DFT results

L12 Ni₃Sn (Pm3̄m), point defect W_Ni, 1-in-24 replacement; AM05; DOS within ~0.4 eV of E_F 0.774 states/eV per atom
K3WS4 (I-43m), (001) surface, 19.0 Å film; DFT (r2SCAN); ⟨d_NN⟩ 2.570 Å; separation of the film's two opposite outermost atomic planes 17.80 Å; minimum interatomic distance 2.222 Å
VRh2 (Fmmm); PBEsol+DMFT; largest persistent d-electron local moment in the paramagnet 0.316 μ_B; max. d-shell μ_inst 1.857 μ_B; effective mass enhancement 1.268
tetragonal Ru₄Pt₃ (I4/mmm); hybrid DFT (HSE06) (remark: doubtful: it includes the strain energy of another functional's geometry); ΔE_f -0.02 eV per atom
pyrite lithium superoxide (001), 4.8 Å slab; DFT (PBEsol); DOS within ~0.2 eV of E_F 0.911 states/eV per atom
orthorhombic Mg₄La₂PdAu (Amm2), point defect Ni_Au, 1-in-4 replacement; DFT (r2SCAN); substitution energy 1.31 eV
triclinic Ga₂PSb (P1), neutral point defect P_Ga (site 5 of 6), pure-element reservoirs, 24-atom supercell; r2SCAN+D4+SOC (remark: doubtful: it includes the strain energy of another functional's geometry); formation energy E_f 2.24 eV
6H-BaRuO3 (P63/mmc), Ti substituting for Ru (site 2 of 2), 1 in 6; DFT (PBEsol); substitution energy -6.71 eV
trigonal CV₂ (P3̄m1), point defect F_C, 1-in-9 replacement; HSE12+SOC; DOS within ~0.4 eV of E_F 0.353 states/eV per atom
rhombohedral Sn₂HfSiO₆ (R3), ultrathin sheet, 1L nanosheet; rVV10; cleavage energy E_cl 0.34 J/m²
monoclinic Sc₅CO₅ (C2/m), neutral point defect Scᵢ, pure-element reservoirs, 33-atom supercell; SevenNet-l3i5 (machine-learned potential); formation energy E_f -0.55 eV
Nb2Cu (P4/nmm), (001) surface, 9.0 Å film; vdW-DF-cx; DOS within ~0.2 eV of E_F 1.095 states/eV per atom